Simulation summary

| crystal | space group | system | theory | minimum Ag–Ag separation [Å] |
|---|---|---|---|---|
| Zn₈AgSe₉ | P1 | two dopants in close proximity | r2SCAN | 3.952 |